DFT results

Formula; Symmetry; System; Functional; E_surf [J m⁻²]
Cd2Hg2SeTe3; R3m, #160; (11-20) slab, slab thickness = 4.6 Å; PBE; 0.11
IrPtGe2; Pmn21, #31; (100) slab, slab thickness = 7.4 Å; SevenNet-0 (machine-learned potential); 0.99
ZrCuSiAs; P4/nmm; (100) surface, 3.6 Å film; PET-MAD-S 1.6 (machine-learned potential); 1.41
GaInAsSb; R3m, #160; (11-20) slab, slab thickness = 4.3 Å; PBEsol; 0.45